When Bi_Se in monoclinic As2Se3 (P21/c, monoclinic) (Wyckoff position 4e, coordinated by 2 As at 2.45 Å on average) is calculated with r2SCAN+rVV10, the bismuth Bader net charge at a total defect charge of +3 is 0.88 e, the bismuth Bader net charge at a total defect charge of +2 is 0.78 e, the bismuth Bader net charge at a total defect charge of +1 is 0.72 e, the bismuth Bader net charge at a total defect charge of 0 is 0.52 e and the bismuth Bader net charge at a total defect charge of -1 is 0.34 e.

We ran r2SCAN+rVV10 on Bi_Sb in Al4Sb3As (P-43m, cubic) (atomically ordered alloy) and found that its bismuth Bader net charge at a total defect charge of 0 is -1.70 e.